Computed values

According to HISS, a defect pair of a vacancy on the nitrogen sublattice and an oxygen atom occupying a nitrogen lattice site in alpha-gallium nitride (spin magnetic moments of 1 and 0 μB in charge states +1 and 0, respectively) (remark: this method missed its lab check) has a trap level Et − Ev (+/0) of 3.03 eV and a donor ionization energy (+/0) of 1.03 eV. At the r²SCAN+rVV10 level, an unsupported (001) nanosheet comprising 6 cationic layers of m-Hf0.5Zr0.5O2 (P21/c) (layer-ordered Hf/Zr, (2×1) surface cell, no adsorbates, 2 Sm on Hf sites with 1 O vacancy per 53 Å² cell, dopants one cation layer below the surface on the face with the lower pre-doping vacuum level) (remark: not checked against measurements) shows a mean Sm ECoN of 6.0, a mean samarium bond length ⟨d⟩ of 2.320 angstrom, an average Bader charge of Sm of 2.13 e, a minimum Sm–Sm separation of 3.66 angstrom, a minimum Sm–oxygen vacancy separation of 1.80 angstrom and a mean bond-vector change far from the dopant atoms of 0.07 angstrom. At the r²SCAN ΔSCF level, an O atom (neighbours Zn at 1.92 Å (which has 4 O), Zn at 2.13 Å (5 O), In at 2.19 Å (6 O), In at 2.24 Å (5 O)) in a-InZnO (In:Zn = 1:2) (undefected host, quenched structure no. 4) (remark: not checked against measurements; a learned potential made the glass) shows an O 1s XPS binding energy shift vs. the mean over O atoms in the defect-free film of 0.05 eV. According to PBEsol on HSE06 geometries, a defect pair of a silicon atom occupying a gallium lattice site and an oxygen atom occupying an arsenic lattice site in zinc blende gallium arsenide (space group F-43m, No. 216) (charge -1, spin 1/2, about Cs symmetry, nucleus: As with 4 Ga at 2.44 to 2.68 Å, 2.68 Å from the atom with the most spin, mean of 2 alike) (remark: this charge is never the stable one; not a gapped ground state in this method) has an arsenic-75 quadrupolar coupling constant CQ of -20.5 MHz and a Voronoi atomic spin population ρ of 0.040 electrons. At the r²SCAN level, a copper atom occupying an aluminum lattice site in intermetallic Mo3Al (space group Pm-3n, No. 223) shows a partial charge on copper from Bader analysis of -0.49 e, a μ(Cu) of 0 Bohr magnetons, a V_rel of -2.2 Å³ and a nearest Cu–Mo separation of 2.74 angstrom. According to r²SCAN, silicon at an interstitial site in ditungsten nitride (W2N) (space group I41/amd, No. 141) has a partial charge on silicon from Bader analysis of -0.08 e, a μ(Si) of 0 Bohr magnetons, a V_rel of 22.0 Å³, a nearest Si–W separation of 2.23 angstrom and a nearest Si–N separation of 2.83 angstrom. According to r²SCAN, interstitial carbon near the interfaces of SiO2 with the two polar faces of 4H-SiC (model 3) (3.6 Å into the 4H-SiC from interface 2, the C face, (000-1), of 4H-SiC against SiO2, bonded to 1 C + 3 Si at charge +2, bonded to 1 C + 3 Si at charge -2, Fermi level at the VBM of 4H-SiC, against graphite) (remark: one site in one model; includes a wider rearrangement of the stack; not converged with the cell's size; its depth differs with its charge; not checked against measurements) has a defect formation energy in charge state -2 of 9.17 eV. According to HSE, an arsenic atom occupying a nitrogen lattice site in β-silicon nitride (6h N site, q = -2, As off-site) (remark: its small supercell probably lowers the symmetry) has a smallest eigenvalue of the on-site force-constant matrix of As of 7.5 eV/Å², an intermediate principal value of the onsite force-constant tensor Φii of the arsenic atom of 21.4 eV/Å² and an on-site IFC of As (stiffest axis) of 30.7 eV/Å². At the PBEsol ΔSCF on r²SCAN+rVV10 geometries level, a surface Co atom (bonded to 7 Si, and to W of the adsorbate; 0.7 Å below the adsorbate-free surface's top heavy atom) beside intact adsorbed WOCl4 on clean Si-Co-Si trilayer-terminated CoSi2(111) (at a coverage of 0.91/nm²) (remark: its lab check passed, but had no case like this; partly dissociated, with a bond stretched by over 18%; its calibration, in a metal, may not carry over; at best metastable, as a reacted form is lower) shows a BE(Co 2p3/2) relative to the Fermi edge with single-line experimental calibration of 778.58 eV. According to HSE06 at r²SCAN's lattice, a defect pair of lithium at an interstitial site and a substitutional germanium atom in diamond cubic silicon (+1 charge state, C_3v configuration) has a Li-Ge bond distance at the defect in the 64-site cell with one k-point of 2.436 angstrom. At the HSE level, N on O's site near the interface of amorphous Al2O3 on amorphous InGa3Zn2O8 (6.3 Å into the amorphous InGa3Zn2O8 from interface 1, at a site bonded to 1 Ga + 2 In + 1 Zn) (remark: one site in one model) shows a spin-only total magnetic moment of the supercell, charge state +1 of 0.00 Bohr magnetons, a nearest-neighbor distance of the N atom, to O, charge state +1 of 1.462 angstrom and a q_IAO(N), charge state +1 of -0.71 e. At the r²SCAN+rVV10 level, the polar Pca2₁ phase of ZrO2 with 6.25 cat.% Mg and 6.25 cat.% W (cell and ions relaxed to zero stress, single Zr28Mg2W2O64 SQS cell, single-domain state, 1 along the long axis, 3 along P measured from the fluorite phase) (remark: not checked against measurements) shows a piezoelectric coefficient e33 of -1.80 C m⁻², a piezoelectric coefficient e31 of -2.29 C m⁻², a piezoelectric coefficient e32 of -1.96 C m⁻², a piezoelectric coefficient e15 of -0.33 C m⁻² and a piezoelectric coefficient e24 of 0.73 C m⁻². At the r²SCAN+rVV10 level, the reaction Si-CH3 + HBr → Si-Br + CH4 of one molecule with one Si-CH3 bond in organosilicate glass (SiCOH) with CH3/Si = 1 (Si22C22O33H66 model) (at one 1.84 Å bond picked as typical, with the attacked Si bonded to O at 1.62, O at 1.63, O at 1.63 and C at 1.84 Å, and the leaving C to 3 H and 1 Si at angles of 111°, 111° and 111° to the bond, before the molecule comes) (remark: the glass is a bond-switching model) shows a q_Bader(attacked Si) of 3.16 e and a Bader charge on the leaving C atom of -0.74 e. At the RPBE//rev-vdW-DF2 level, the reaction Ir(hfac)(CO)2(g) + 4 CH3CH(CH3)OH(g) → Ir(s) + 4 CH3C(CH3)O(g) + 3/2 C2H2(g) + 4 CO(g) + 6 HF(g) (hfac: hexafluoroacetylacetonate) (remark: this method missed its lab check, putting depositions too far uphill) shows a reaction energy without zero-point or thermal corrections of 4.45 eV, a reaction Gibbs energy at 200 °C with all gaseous species at partial pressures of 1 bar of -4.51 eV, a reaction Gibbs energy at 300 °C with all gaseous species at partial pressures of 1 bar of -6.18 eV and a reaction Gibbs energy at 400 °C with all gaseous species at partial pressures of 1 bar of -7.85 eV. According to r²SCAN+rVV10, a free-standing (100)-cut membrane of rutile-structured TiO2 (P42/mnm) comprising 6 cationic layers (2×2 cell (54 Å²), 1 O on each side, each exchanged for 2 Cl) (remark: not checked against measurements) has a ⟨M–O⟩ bond length of 3-coordinated surface O atoms of 1.97 angstrom and an average Bader charge on surface O atoms bonded to 3 cations of -1.19 e. At the HSE level, a ruthenium atom occupying a titanium lattice site in antiferrodistortive strontium titanate (charge -1, spin 1/2, about C4h symmetry, nucleus: Ti with 6 O at 1.90 to 1.99 Å, 3.88 Å from the atom with the most spin, mean of 4 alike) (remark: hardly checked against measurements for such a metal; some of the distortion may be the host's own) shows a smallest-magnitude principal value of the ⁴⁷Ti hyperfine tensor of 0.55 MHz, a ⁴⁷Ti hyperfine matrix eigenvalue with the second-largest absolute value of 0.89 MHz, a largest-magnitude principal value of the ⁴⁷Ti hyperfine tensor of 1.30 MHz and a core-polarization contribution to the ⁴⁷Ti isotropic hyperfine coupling of 0.15 MHz. According to DD-PBE0 on r²SCAN geometries, interstitially incorporated Ru in amorphous GeSe (+2 charge state, Fermi level at the middle of the gap, averaged over supercells using the most stable site in each) (remark: not checked against measurements; a learned potential made the glass; the glass settled further in some cells) has an insertion energy relative to an isolated Ru atom of -6.15 eV. At the RPBE level, Ti substituting for Al at the coincidence interface of RuAl(110) with Ta-terminated WC-type TaN(0001) (1.51 nm² of interface per solute atom, surface cell ratio 6:10, relative rotation 24.7°, residual TaN strain 1.6% / -0.5%) (remark: not checked against measurements; an idealized interface, with no sites tried inside the TaN) shows a lowest segregation energy, referenced to a substitutional site in bulk RuAl (negative values favour segregation) of 0.00 eV. According to HSE06 + transition-state theory with r²SCAN prefactors, interstitial H in non-crystalline Ga2O3 (180-atom cell, configuration 6) (remark: a learned potential made the glass; the activation energy is too high, to judge by measurements) has a log₁₀(D / cm² s⁻¹) in charge state +1 at 300 °C of -15.4. According to r²SCAN, a defect pair of a gallium atom occupying a magnesium lattice site and a boron atom occupying a magnesium lattice site in magnesium oxide (MgO) (space group Fm-3m, No. 225) (charge 0, Cs symmetry, local vibrational mode: the 3rd highest of 3, mainly a stretch of Ga-B) (remark: may lie within the host's longitudinal optical band) has a mode kinetic energy fraction on O at 1.38 Å from the defect B atom (higher value of 2 such neighbors) of 0.22, a fraction of the mode's kinetic energy on an O atom 1.38 Å from the defect's B (smaller fraction of 2 such atoms) of 0.22, a KE(defect B)/KE(mode) of 0.19, a kinetic energy distribution (KED) fraction for one gallium atom 1.91 Å from the defect's boron of 0.11 and a kinetic energy distribution (KED) fraction for one oxygen atom in the vicinity of the defect of 0.06. According to r²SCAN+rVV10, the reaction Hf* + 4 F* + 2 CO(g) → Hf vacancy + HfF4(CO)2(g) at a top Hf atom (originally bonded to 6 F) on non-crystalline HfOF2 (1.39 nm^2 surface supercell) (remark: not checked against measurements; one site of one small amorphous model) has an energy change of the overall reaction per etched atom of 2.29 eV. According to LAK on r²SCAN geometries, cubic BN (F-43m) with a 3.12% Cd fraction on the B sublattice (2.7×10²¹ cm⁻³) (periodic charge-neutral doping, pristine r2SCAN lattice constants, SOC not included) (remark: not checked against measurements; one dopant per cell can't show mixed charge states) has a number of free carriers per dopant atom in the host bands of 0.00. According to r²SCAN on HSE06 geometries, a defect pair of a substitutional silicon atom and a substitutional boron atom in carbon (C) (space group Fd-3m, No. 227) (charge 0, spin 1/2, about C3v symmetry, nucleus: Si with 3 C at 1.73 Å and 1 B at 1.83 Å, part of the defect, 1.83 Å from the atom with the most spin) has a Voronoi atomic spin population ρ of 0.173 electrons. According to CCSD(T)//ωB97X-D3(BJ), the gas-phase ion-pair formation e⁻ + InCl2(NMe3) → InCl2⁻ + NMe3⁺ + e⁻ (remark: not checked against measurements) has a thermochemical threshold Eth(0 K) of 5.68 eV. At the r²SCAN level, an O atom (bonded to 1 In and 2 Ga; 2.31 Å from the defect) at an O vacancy (charge +2; the missing O was bonded to 3 In and 1 Ga; nearest metals In at 2.4 Å, Ga at 2.5 Å, In at 2.5 Å, In at 2.6 Å and Ga at 3.3 Å) in a-InGaO (In:Ga = 2:1) (remark: such values missed their lab check; a learned potential made the glass; includes a lasting rearrangement of the glass; the sign means little, as η is near 1) shows a NQCC C_Q for ¹⁷O of 3.87 MHz and an electric field gradient asymmetry parameter of 0.98. According to RPBE//rev-vdW-DF2, Ni(iPr-dad)2 adsorbed on Ni/Si-terminated NiSi(111) precovered with 7.8 Ni per nm² (1.54 nm² cell, iPr-dad: 1,4-diisopropyl-1,4-diazabutadiene) (remark: the same calculation in rev-vdW-DF2 missed its lab check on clean surfaces) has an Ead (negative = bound) of -0.21 eV. According to r²SCAN, As replacing Si at the N-terminated TiN(111)/C54 TiSi2(001) coincidence interface (substituting on the most compressed Si site, one solute atom per 1.38 nm², matched at 7:19 surface cells, rotated by 4.2°, TiN strained by -3.1% and -3.6%, with a the shortest axis and c the longest) (remark: not checked against measurements; an idealized interface, with no sites tried inside the TiN) has a segregation energy relative to a substitutional site in bulk TiSi2 (negative = favorable segregation) of 1.23 eV. At the rev-vdW-DF2 level, the reaction Ru(chd)(CO)3* → Ru(cyclo[CH2CHCHCHCHCH])(CO)3* + H* on Ru(10-15) (chd: 1,3-cyclohexadiene) (remark: this method missed its lab check; the barrier may be far too high, as the path may not begin at the reactant's lowest pose; it probably has a faster way to split) shows an energy barrier for the surface reaction from the adsorbed initial state of 1.16 eV. At the HSE level, a defect pair of a phosphorus atom occupying a silicon lattice site and a phosphorus atom occupying a silicon lattice site in zircon-type hafnium silicate (charge +1, spin 1/2, about C1 symmetry, nucleus: Si with 4 O at 1.62 to 1.63 Å, 5.51 Å from the atom with the most spin) (remark: this charge is never the stable one) shows a Voronoi atomic spin population ρ of 0.001 electrons. According to r²SCAN, an O atom (bonded to 1 In and 3 Zn; 3.89 Å from the defect) at interstitial H (charge -1; as a hydroxyl; nearest metals Zn at 2.5 Å, Zn at 2.6 Å, Zn at 2.6 Å, Zn at 2.7 Å and In at 2.7 Å) in a-InZnO (In:Zn = 1:5) (remark: such values missed their lab check; a learned potential made the glass; it may ionize in a larger cell; metals trap two of the electrons, and in HSE06 such forms are almost never as stable as charge +1; includes a lasting rearrangement of the glass) has a NQCC C_Q for ¹⁷O of -2.65 MHz and an electric field gradient asymmetry parameter of 0.03. At the HSE06 on r²SCAN geometries level, an O atom (bonded to 1 Ga and 2 Zn; 3.60 Å from the defect) at an O vacancy holding one H (charge -1; as H on metal; the missing O was bonded to 3 Ga; nearest metals Ga at 1.7 Å, Ga at 2.0 Å, Ga at 2.2 Å, Ga at 3.0 Å and Zn at 3.3 Å) in a-InGaZnO4 (cooling rate 3 K/ps) (remark: such values missed their lab check; a learned potential made the glass; metals trap two of the electrons, and in HSE06 such forms are almost never as stable as charge +1) shows a NQCC C_Q for ¹⁷O of 2.74 MHz. At the TASK level, an As-vacancy defect close to the HfO2-on-InAs(001) interface (InAs termination: In) (at 1.9 Å into InAs off interface 1, the cation-terminated InAs (001) upper face bordering HfO2, with bonds to 4 In) (remark: one site in one model; shallow levels aren't counted) shows a thermodynamically stable charge state for all Fermi levels in the InAs gap of 1 e.